Formula & Symmetry & Case & Functional & Remark & Result \\
\hline
amorphous SiO2 with 4.1 OH per nm² & - & (2,4-dimethylpentadienyl)(ethylcyclopentadienyl)ruthenium adsorbed on a full inhibitor layer of acetic acid (bound by AcOH + OH* → C2H3O2* + H2O; 3.4 per nm²), 1.45 nm² cell & transition-state theory on optB88-vdW//r2SCAN+rVV10 & not checked against measurements; crowded by its periodic images; one patch of a glass that a learned potential made; the slab has a lower form; with estimated vibrations & k$_B$ T² d ln k$_{des}$/dT for molecular desorption at 250 °C 0.94 eV; log10 of the molecular desorption rate constant in s⁻¹ at 150 °C 7.7; log10 of the molecular desorption rate constant in s⁻¹ at 250 °C 9.9; log10 of the molecular desorption rate constant in s⁻¹ at 350 °C 11.3 \\
4H-silicon carbide & - & Fe$_{\mathrm{i}}$, total magnetic moment 0 μB for q = +2 and 1 μB for q = +1, metastable configuration at q = +1 & HSE06 + one-dimensional multiphonon theory & a lower electronic state was found; from an extrapolated curve; other routes probably dominate; such values missed their lab check badly, and real capture can be far faster & direct multiphonon electron capture cross-section at 300 K, charge state +2 3.7e-21 cm²; direct multiphonon electron capture cross-section at 150 K, charge state +2 3.6e-21 cm²; direct multiphonon electron capture cross-section at 450 K, charge state +2 8.8e-21 cm²; electron capture coefficient C$_n$ at 300 K by direct multiphonon capture, initial charge state +2 7.4e-14 cm³/s; activation energy of the electron capture cross-section near 300 K, charge state +2 0.03 eV \\
H atom transfer from adsorbed SiH$_3$OCH$_3$ to the Si-terminated TaSi$_2$(10$\bar{1}$2) surface, leaving SiH$_2$OCH$_3$* & - & - & rev-vdW-DF2 & this method missed its lab check & E$_a$ from the adsorbed reactant 0.10 eV; transition-state level on the energy profile, with the gas-phase reactant as zero -1.09 eV \\
gas-phase reaction (CH3)2NNH2 → CH3NNH2 + CH3 & - & - & r2SCAN+rVV10//PBE0-D3(BJ) & not checked against measurements & heat of reaction, ΔH, at 298 K 232.7 kJ/mol \\
InGaZnO$_4$ in the amorphous phase & - & In atom (bonded to 6 O; 3.30 Å from the defect) at interstitial H (charge -1; as H on metal; nearest metals Zn at 1.7 Å, Ga at 1.9 Å, In at 3.0 Å, In at 3.3 Å and Zn at 3.4 Å) & r2SCAN & not checked against measurements; a learned potential made the glass; usually not the lowest form at this charge; without the cell's charged background, about 0.2 eV higher per unit of positive charge; with the core hole its sign may differ & initial-state indium 1s core-electron binding energy minus its mean value in the film without defects 0.04 eV; initial-state In 1s core-level binding energy shift relative to the same atom in the defect-free structure -0.32 eV \\
In-Ga-Zn oxide (amorphous, 5:1:6 metal atomic ratio) & - & O atom (bonded to 1 In and 3 Zn at 1.92 to 2.09 Å), melt-quench model no. 3, without defects & r2SCAN & such values missed their lab check; a learned potential made the glass & ¹⁷O quadrupolar coupling constant C_Q -2.23 MHz; electric field gradient asymmetry parameter 0.24 \\
bare Mo(110) & - & H2 adsorbed on a full inhibitor layer of acetylacetone (enol) (bound by Hacac → C5H7O2* + ½ H2; 3.3 per nm²), 1.54 nm² cell, gas at 10 Pa & transition-state theory on r2SCAN+rVV10 & this method missed its lab check on layers' densities and losses & base-10 logarithm of the equilibrium fractional coverage of the intact adsorbate at 250 °C, without reactions -7.0 \\
the 180° domain wall on (11-20) in wurtzite GaN & - & the armchair inversion boundary, at +1% biaxial strain across the polar axis & HSE06 on r2SCAN+rVV10 geometries & not checked against measurements & domain-wall energy 340.4 mJ/m²; domain-wall motion barrier per unit wall area 294.3 mJ/m² \\
Ga + Zr system (two neutral atoms in free space) & - & lowest-energy state found, with respect to the isolated atoms & scalar-relativistic LDA & not checked against measurements & pair interaction energy at an interatomic distance of 0.7 Å 585.8 eV; pair interaction energy at an interatomic distance of 0.8 Å 344.7 eV; pair interaction energy at an interatomic distance of 0.9 Å 214.0 eV; pair interaction energy at an interatomic distance of 1 Å 137.2 eV; pair interaction energy at an interatomic distance of 1.1 Å 88.73 eV; pair interaction energy at an interatomic distance of 1.2 Å 57.45 eV \\
1,3-dimethylimidazol-2-ylidene adsorbed on bare θ-TaN(0001), ending in Ta & - & molecularly adsorbed at 1.12 per nm² & r2SCAN+rVV10 & the surface is metastable, as it has a lower form & d$_{min}$(C_ads-Ta_surf) 2.24 angstrom; d$_{min}$(N_ads-Ta_surf) 2.08 angstrom; largest C-C bond length change, adsorbed minus free molecule 0.170 angstrom; maximum change in C–N bond length upon adsorption 0.123 angstrom; maximum change in C–H bond length upon adsorption 0.011 angstrom \\
gas-phase ligand exchange Si(CH3)3(N(CH3)2) + SiH2Cl2 → SiCl(CH3)3 + SiH2ClN(CH3)2 & - & - & PW6B95-D3(BJ)//ωB97X-D3(BJ) & not checked against measurements & enthalpy of the singlet transition state relative to the separated reactants at 298 K 70.1 kJ/mol \\
the reaction chain-C6* → 2 CCC* on Al/Ni-terminated NiAl(110) & - & chain-C6: a chain of bare carbon atoms & r2SCAN+rVV10//rev-vdW-DF2 & the same calculation in rev-vdW-DF2 missed its lab check & E$_a$ from the adsorbed reactant 1.35 eV \\
atomic Zn incorporated interstitially in a-C:H ([H] = 36 at.%) & - & 0 charge state, average over supercells & r2SCAN & not checked against measurements; the glass is a bond-switching model; a lower path may be missing & ΔE‡ for 10 Å migration from the lowest-energy site 2.10 eV \\
SiCl$_4$ on F-terminated monoclinic HfO$_2$($\bar{1}$11), 18.3 F per nm² & - & molecularly adsorbed at 0.76 per nm² & r2SCAN+rVV10 & the surface is metastable, as it has a lower form & d$_{min}$(Cl_ads···Hf_surf), nonbonded 3.80 angstrom; maximum change in Si–Cl bond length upon adsorption 0.018 angstrom \\
N vacancy near the Si$_3$N$_4$/GaN interface, polar faces of GaN & - & Si$_3$N$_4$/GaN interface #1 (Ga-polar, (0001)), 1.2 Å on the amorphous Si$_3$N$_4$ side, bonded to 1Ga+2Si & TASK & one site in one model; the glass itself may hold the carrier; the same calculation in HSE06 missed its lab check & Fermi level position above the GaN VBM where the stable charge state changes between +1 and 0 2.38 eV; Fermi level position above the GaN VBM where the stable charge state changes between 0 and -1 2.46 eV \\
HF-mediated Si–N bond scission in the SiCN model cluster Si(NH$_2$)$_3$-NHCH$_3$ in water & - & 3 additional explicit water molecules, 1 M etchant, associative mechanism & ωB97M-V/SMD//B3LYP-D4 & this method missed its lab check & reactant complex (RC) electronic energy relative to infinitely separated reactants -73.3 kJ/mol; electronic energy of transition state 1 (silicon–fluorine bond formation) referenced to the infinitely separated reactants -64.2 kJ/mol; electronic energy of the intermediate adduct with respect to the isolated reactants -127.1 kJ/mol; electronic energy of the second saddle point (Si-N breaking) relative to the separated-reactant asymptote -96.2 kJ/mol; electronic energy of the exit-channel complex relative to the separated-reactant asymptote -170.7 kJ/mol \\
HNEt2 adsorbed on bare Si(100), with buckled dimers (p(2×2)) & - & molecularly adsorbed at 0.85 per nm² & r2SCAN+rVV10 & this method missed its lab check & adsorbate binding energy E$_b$ (more negative = stronger binding) -2.03 eV \\
Bi on Se's site in free-standing monolayer InSe & - & - & HSE06 & - & stable charge state at midgap Fermi level -1 e; stable charge state, max. 1 e; lowest thermodynamically stable charge state -1 e \\
Mo((CH3)3CN)(N(CH3)2) adsorbed on Si-terminated Mo5Si3(110) & - & - & rev-vdW-DF2 & a ligand is bound by another atom than usual & d$_{min}$(Mo–Si), adsorbate Mo to surface Si 2.35 angstrom; shortest molybdenum-molybdenum bond from adsorbate to surface 2.63 angstrom; d$_{min}$(N–Mo), adsorbate N to surface Mo 2.12 angstrom; longest carbon-carbon bond length in the adsorbate 1.54 angstrom; intra-adsorbate Mo–N bond length 2.16 angstrom; largest C-N bond length inside the adsorbate 1.50 angstrom \\
In-Ga-Zn oxide (amorphous, 2:1:1 metal atomic ratio) & - & hydroxyl's O at interstitial H (charge -1; with two electrons trapped on metals) & HSE06 ΔSCF on r2SCAN geometries & a learned potential made the glass; without the cell's charged background, about 0.2 eV higher per unit of positive charge; most sites may ionize in a larger cell; some sites aren't minima in HSE06; most sites include a lasting rearrangement of the glass; most sites are probably less stable than at charge +1 & average O 1s chemical shift from the mean oxygen binding energy in the defect-free film (27 sites) 1.13 eV; lowest of 27 site-resolved oxygen 1s binding-energy shifts, with the oxygen mean in the defect-free film taken as zero 0.00 eV; O 1s chemical shift with respect to the average O 1s binding energy in the defect-free film, highest of 27 sites 2.52 eV; O 1s XPS binding energy shift from the oxygen average of the defect-free film, mean of the 5 sites coordinated to 2 In and 1 Zn 1.11 eV; mean shift in O 1s core-electron binding energy (ΔCEBE) across the 6 sites whose first coordination shell is 3 In, measured from the O average in the defect-free film 1.19 eV; O 1s XPS binding energy shift from the oxygen average of the defect-free film, mean of the 4 sites coordinated to 1 In and 1 Ga 1.01 eV \\
clean Ru(0001) & - & reaction TiCl4 → TiCl3* + Cl* at a full inhibitor layer of acetylacetone (enol) (bound by Hacac → C5H7O2* + ½ H2; 2.5 per nm²), less one molecule per cell,, supercell area 1.57 nm², p$_{gas}$ = 10 Pa & transition-state theory on optB88-vdW//r2SCAN+rVV10 & not checked against measurements; from a constrained structure, not a true saddle; other bonds change too; with estimated vibrations & log10(r$_{net}$ / s⁻¹) per site at 150 °C, competing reactions neglected 4.3; log10(r$_{net}$ / s⁻¹) per site at 250 °C, competing reactions neglected 3.9; log10(r$_{net}$ / s⁻¹) per site at 350 °C, competing reactions neglected 1.5 \\
Li$_2$Pt & P6/mmm, No. 191 & r2SCAN-relaxed structure & PBEsol & the lattice has imaginary phonons at 295 K in one or more functionals & average Fermi velocity 9.05 ×10⁵ m/s \\
wurtzite AlN with Mg on 12.5% of the cation sites and Sn on 12.5% of the cation sites & - & stress-free, one quasi-random Al36Mg6Sn6N48 cell, uniform polarization reversal through the layered hexagonal structure & LDA & the same calculation in r2SCAN+rVV10 missed its lab check; real films switch at far lower fields & E$_c$,int from the path's maximum slope, forward direction 23.4 MV/cm; ideal coercive field from the steepest point of the switching energy profile, backward 22.8 MV/cm \\
wurtzite ZnO & P63mc & Sn on Zn's site next to a vacancy of Zn, charge +1, spin 1/2, about C1 symmetry, nucleus: Zn with 4 O at 1.94 to 2.00 Å, 2.0 Å from the atom with the most spin & HSE06 & the isotropic part lacks core polarization & isotropic part of the zinc-67 hyperfine coupling -20.0 MHz; Zn-67 anisotropic HFCC A$_{dip}$ (A∥ = A$_{iso}$ + 2A_dip) -1.90 MHz \\